sX-LDA gives the (100) surface of TaIrO4 (space group C2/m) (11.9 Å film) an ionization potential of 8.03 eV.